Simulation summary

## WO3 (P212121), (010) surface, ending in half a plane of WO over O
r2SCAN meta-GGA results
filled surface states above valence top: 0.11 eV
tensile surface stress averaged over directions: 0.7 N/m

## BaUTiO6 (P21/c), (011) surface, ending in O over O and Ba
r2SCAN meta-GGA results
filled surface states above valence top: 0.34 eV
tensile surface stress averaged over directions: -0.1 N/m

## monoclinic Cs2RbCoC6N6(001) surface (P2_1/c, #14), top layer half a layer of Cs2N2, then C
r2SCAN meta-GGA results
filled surface states above valence top: 0.21 eV
tensile surface stress averaged over directions: 0.0 N/m

## skippenite (Bi2TeSe2) (R-3m), (01-111) surface, ending in Se over Bi and Te
r2SCAN+rVV10 results
filled surface states above valence top: 0.12 eV
tensile surface stress averaged over directions: 0.2 N/m

## monoclinic Au2MgF8(001) surface (P2_1/c, #14), top layer F, then F and Au
r2SCAN meta-GGA results
filled surface states above valence top: 1.10 eV
tensile surface stress averaged over directions: 0.5 N/m

## Na3AlH6 (Fm-3m), (100) surface, ending in H over 2 Na and, on the other side, ending in NaAlH4 over H
r2SCAN meta-GGA results
filled surface states above valence top: 0.13 eV
mean tensile surface stress averaged over directions: 0.5 N/m

## tetragonal Cu2SrO4(110) surface (I4_1/a, #88), top layer half a layer of Sr, then O
r2SCAN meta-GGA results
filled surface states above valence top: 0.41 eV
empty surface states below conduction bottom: 0.30 eV
tensile surface stress averaged over directions: 1.2 N/m

## Ni3Fe4(PO4)6 (P-1), (01-1) surface, ending in O (out of NiO2) over NiO (out of NiO2) and PO2
r2SCAN+U results
filled surface states above valence top: 0.39 eV
tensile surface stress averaged over directions: 3.1 N/m

## K2Mn3S4 (P2/c), (001) surface, ending in half a plane of K over Mn
r2SCAN meta-GGA results
filled surface states above valence top: 0.45 eV
empty surface states below conduction bottom: 0.42 eV
tensile surface stress averaged over directions: -0.5 N/m

## monoclinic Bi3SbS6(10-2) surface (P2_1/m, #11), top layer S, then SbS
r2SCAN+rVV10 results
filled surface states above valence top: 0.32 eV
tensile surface stress averaged over directions: -0.2 N/m

## tetragonal V5Cs2O13(110) surface (I4mm, #107), top layer O, then O, half a layer of Cs, V and 2 O
r2SCAN+U results
filled surface states above valence top: 0.17 eV
tensile surface stress averaged over directions: 0.8 N/m

## tetragonal Nb2NiO6(110) surface (P4_2/mnm, #136), top layer 2 O, then O
r2SCAN+U results
filled surface states above valence top: 0.45 eV
tensile surface stress averaged over directions: 0.5 N/m

## rutile NiF2 (P42/mnm), (110) surface, ending in F over Ni2F2
r2SCAN+U results
filled surface states above valence top: 0.85 eV
empty surface states below conduction bottom: 0.77 eV
tensile surface stress averaged over directions: 0.5 N/m

## monoclinic PtCu2Y2Ba3O10(100) surface (C2/m, #12), top layer YO2, then O
r2SCAN meta-GGA results
filled surface states above valence top: 0.55 eV
tensile surface stress averaged over directions: 0.0 N/m

## monoclinic AgRhS2O8(110) surface (C2/m, #12), top layer half a layer of O, then S, half a layer of O and 2 O
r2SCAN meta-GGA results
filled surface states above valence top: 0.42 eV
empty surface states below conduction bottom: 0.44 eV
tensile surface stress averaged over directions: 0.5 N/m

## monoclinic Ba7B4S13(001) surface (C2/c, #15), top layer half a layer of S, then S
r2SCAN+rVV10 results
filled surface states above valence top: 0.43 eV
tensile surface stress averaged over directions: 0.2 N/m